Simulation summary

monoclinic Cs2Rb3NaCl6 (C2/m); r2SCAN+rVV10 shifted to the HSE06 gap; direct optical absorption onset E_onset at 1 μm⁻¹: 6.19 eV; computed energy difference ΔE (absorption onset minus band gap): 0.05 eV; direct optical absorption onset E_onset at 10 μm⁻¹: 6.98 eV; direct-transition absorption coefficient α(589 nm): 0.00 per μm; limiting efficiency of a 0.5-micrometre-thick solar cell based on the direct absorption spectrum: 0.0 %
Bi3(O2)(PO4)3 (C2); r2SCAN shifted to the HSE06 gap; direct optical absorption onset E_onset at 1 μm⁻¹: 4.81 eV; computed energy difference ΔE (absorption onset minus band gap): 0.26 eV; direct optical absorption onset E_onset at 10 μm⁻¹: 6.51 eV; direct-transition absorption coefficient α(589 nm): 0.00 per μm; limiting efficiency of a 0.5-micrometre-thick solar cell based on the direct absorption spectrum: 0.0 %
monoclinic C9H7NO4Zn (C2/c); r2SCAN+rVV10 shifted to the HSE06 gap; direct optical absorption onset E_onset at 1 μm⁻¹: 4.76 eV; computed energy difference ΔE (absorption onset minus band gap): 0.07 eV; direct optical absorption onset E_onset at 10 μm⁻¹: 4.80 eV; direct-transition absorption coefficient α(589 nm): 0.00 per μm; limiting efficiency of a 0.5-micrometre-thick solar cell based on the direct absorption spectrum: 0.0 %
monoclinic K3PmTb2Se6 (C2/m); r2SCAN+rVV10 shifted to the HSE06 gap (remark: 4f levels left out); direct optical absorption onset E_onset at 1 μm⁻¹: 3.39 eV; computed energy difference ΔE (absorption onset minus band gap): 0.73 eV; direct optical absorption onset E_onset at 10 μm⁻¹: 3.51 eV; direct-transition absorption coefficient α(589 nm): 0.00 per μm; limiting efficiency of a 0.5-micrometre-thick solar cell based on the direct absorption spectrum: 1.4 %
triclinic C33H24N4 (P1); r2SCAN+rVV10 shifted to the HSE06 gap; direct optical absorption onset E_onset at 1 μm⁻¹: 3.04 eV; computed energy difference ΔE (absorption onset minus band gap): 0.30 eV; direct optical absorption onset E_onset at 10 μm⁻¹: 3.04 eV; direct-transition absorption coefficient α(589 nm): 0.00 per μm; limiting efficiency of a 0.5-micrometre-thick solar cell based on the direct absorption spectrum: 3.7 %
triclinic Y6O5F8 (P1); r2SCAN shifted to the HSE06 gap; direct optical absorption onset E_onset at 1 μm⁻¹: 7.20 eV; computed energy difference ΔE (absorption onset minus band gap): 0.65 eV; direct optical absorption onset E_onset at 10 μm⁻¹: 7.53 eV; direct-transition absorption coefficient α(589 nm): 0.00 per μm; limiting efficiency of a 0.5-micrometre-thick solar cell based on the direct absorption spectrum: 0.0 %
Cs3PrPm2S6 (C2/m); r2SCAN+rVV10 shifted to the HSE06 gap (remark: 4f levels left out); direct optical absorption onset E_onset at 1 μm⁻¹: 3.40 eV; computed energy difference ΔE (absorption onset minus band gap): 0.40 eV; direct optical absorption onset E_onset at 10 μm⁻¹: 3.56 eV; direct-transition absorption coefficient α(589 nm): 0.00 per μm; limiting efficiency of a 0.5-micrometre-thick solar cell based on the direct absorption spectrum: 1.5 %
monoclinic ZnNiP2O7 (P21/c); r2SCAN+U shifted to the HSE06 gap; direct optical absorption onset E_onset at 1 μm⁻¹: 5.84 eV; computed energy difference ΔE (absorption onset minus band gap): 0.17 eV; direct optical absorption onset E_onset at 10 μm⁻¹: 7.20 eV; direct-transition absorption coefficient α(589 nm): 0.00 per μm; limiting efficiency of a 0.5-micrometre-thick solar cell based on the direct absorption spectrum: 0.0 %